Simulation summary

substitutional Ga on an Hf site near the amorphous HfO2/amorphous In3GaZn2O8 interface, 1.9 Å into the amorphous HfO2 from interface 1, at a site bonded to 8 O by r²SCAN (remark: one site in one model; a metastable level in HSE06; includes a wider rearrangement of the stack; involves a charge at which the stack's own anions bond to each other; not converged with the cell's size; the same calculation in HSE06 missed its lab check) -> transition level above valence band of amorphous In3GaZn2O8 (+1/0) 0.67 eV
interstitial O near the interface of amorphous Al2O3 on amorphous In3GaZn2O8, 7.3 Å into the amorphous In3GaZn2O8 from interface 2, bonded to 1 In + 1 O + 1 Zn at charge +2, bonded to 2 In + 2 Zn at charge -2 by HSE06 (remark: one site in one model; a metastable level; the glass itself may hold the carrier; this method missed its lab check) -> transition level above valence band of amorphous In3GaZn2O8 (0/-1) 2.05 eV, transition level below conduction band of amorphous In3GaZn2O8 (0/-1) 0.22 eV, transition level above valence band of amorphous Al2O3 (0/-1) 2.50 eV, transition level below conduction band of amorphous Al2O3 (0/-1) 2.93 eV, transition level above valence band of amorphous In3GaZn2O8 (-1/-2) 1.43 eV, transition level below conduction band of amorphous In3GaZn2O8 (-1/-2) 0.83 eV